Calculated properties

Task: estimate the r2SCAN+SOC result for a Bi_Rh^{0} center in RhPt2Bi4 (#12) (28-atom cell).
Answer: density of electronic states g(E) within roughly 0.4 eV on either side of the Fermi level 0.480 states/eV per atom

Q: What does DFT-r2SCAN give for the Ti4TaRu5 (110) surface (#123) (4.3 Å film) (remark: doubtful)?
A: The density of electronic states g(E) within roughly 0.2 eV on either side of the Fermi level is 0.613 states/eV per atom.

Task: estimate the DFT-PBEsol result for W substituting for Ta (site 2 of 2) in K2BaTa3O9 (P-3m1) (1 in 6).
Answer: density of electronic states g(E) within roughly 0.4 eV on either side of the Fermi level 0.163 states/eV per atom

Q: What does rev-vdW-DF2 give for δ′-NbN (P63/mmc)?
A: The density of electronic states g(E) within roughly 0.4 eV on either side of the Fermi level is 0.209 states/eV per atom.

Q: What does rMS-RPBEl give for the Fe2PdNi (100) surface (#139) (5.4 Å film)?
A: The density of electronic states g(E) within roughly 0.2 eV on either side of the Fermi level is 0.925 states/eV per atom, the electron spin polarization in an energy window around EF is -65.56 % and the maximum spin magnetic moment on a single atom is 3.166 Bohr magnetons.

Task: estimate the r2SCAN+SOC result for Ba3Au2Ge4 (C2/m).
Answer: density of electronic states g(E) within roughly 0.4 eV on either side of the Fermi level 0.463 states/eV per atom

Task: estimate the PET-OMat-S (machine-learned potential) result for a Ti_Ga^{0} center in Ti2Ga (#139) (27-atom cell, Ga-rich).
Answer: formation enthalpy 1.80 eV

Task: estimate the PET-OMAD-S (machine-learned potential) result for a neutral Ti vacancy (site 3 of 4) in Ti9VSi6 (P312) (32-atom cell, from the pure elements).
Answer: formation enthalpy 3.03 eV